1. LaPdZnGe$_{2}$ (I$\bar{4}$m2, #119), (100) face, thickness t = 6.3 Å: HSE06 (remark: doubtful: it includes the strain energy of another functional's geometry) surface energy σ 1.33 J m⁻²
2. NbRh (P4/mmm), (101) surface, 9.1 Å film: PBEsol surface energy σ 2.49 J m⁻²
3. MgSc3In (Cmcm), (001) surface, 4.6 Å film: PBEsol surface energy σ 1.21 J m⁻²
4. ScPd$_{6}$Sn$_{2}$ (P$\bar{6}$2m, #189), (10$\bar{1}$0) face, thickness t = 19.4 Å: r²SCAN surface energy σ 1.22 J m⁻²
5. La$_{2}$FeCoO$_{6}$ (R$\bar{3}$, #148), (11$\bar{2}$0) face, thickness t = 8.2 Å: PBEsol surface energy σ 1.12 J m⁻²
6. ScZnSn (Pnma, #62), (010) face, thickness t = 8.6 Å: r2SCAN+SOC (remark: doubtful: it includes the strain energy of another functional's geometry) surface energy σ 1.09 J m⁻²
7. Al5P2As2Sb (Cm), (010) surface, 8.0 Å film: HSE06 surface energy σ 0.78 J m⁻²
8. Ba2Y2Bi2S (I4/mmm), (100) surface, 10.3 Å film: HSE12s (remark: doubtful: it includes the strain energy of another functional's geometry) surface energy σ 0.55 J m⁻²
9. Sc$_{3}$PdAl$_{3}$Si$_{2}$ (P$\bar{6}$2m, #189), (10$\bar{1}$0) face, thickness t = 17.1 Å: r²SCAN surface energy σ 1.42 J m⁻²
10. La$_{2}$Fe$_{3}$ (P$\bar{3}$m1, #164), (10$\bar{1}$0) face, thickness t = 7.0 Å: PET-OMat-S (machine-learned potential) surface energy σ 1.12 J m⁻²
11. Nb4VMn5 (P4/mmm), (110) surface, 8.5 Å film: r2SCAN+rVV10 (remark: doubtful) surface energy σ 2.50 J m⁻²
12. CaPtAl (Pnma), (100) surface, 3.5 Å film: WC (remark: doubtful: it includes the strain energy of another functional's geometry) surface energy σ 1.38 J m⁻²